{"compound": "NaCaAlF6", "space_group": "P321", "method": "r²SCAN shifted to the HSE06 gap", "direct absorption edge (α = 1 μm⁻¹) [eV]": 9.85, "computed onset–gap separation (E_onset − E_gap) [eV]": 0.27, "direct absorption edge (α = 10 μm⁻¹) [eV]": 10.32, "optical absorption coefficient for vertical transitions at a wavelength of 589 nm [per μm]": 0.00, "ideal solar conversion efficiency of a 0.5 micron thick PV cell without phonon-assisted absorption [%]": 0.0}
{"compound": "rhombohedral V2Nb2BaO11", "space_group": "No. 166", "method": "r²SCAN shifted to the HSE06 gap", "direct absorption edge (α = 1 μm⁻¹) [eV]": 3.94, "computed onset–gap separation (E_onset − E_gap) [eV]": 0.36, "direct absorption edge (α = 10 μm⁻¹) [eV]": 4.34, "optical absorption coefficient for vertical transitions at a wavelength of 589 nm [per μm]": 0.00, "ideal solar conversion efficiency of a 0.5 micron thick PV cell without phonon-assisted absorption [%]": 0.2}